Calculated properties

r2SCAN meta-GGA gives a Ga atom (bonded to 5 O; 2.53 Å from the defect) at interstitial H (charge +1; as a hydroxyl; nearest metals Ga at 2.5 Å, Ga at 2.5 Å, In at 2.7 Å, In at 2.7 Å and In at 3.0 Å) in amorphous InGaZnO4 (cooled at 3 K/ps) (remark: such values missed their lab check; a learned potential made the glass) a ⁷¹Ga quadrupolar coupling constant C_Q of -10.8 MHz and an electric-field-gradient (EFG) asymmetry η of 0.84.